DFT results

Calculations on Al₃P₂As (P4̄m2, No. 115) (at 3 GPa) with r²SCAN yield a ΔV/V of -3.208 %.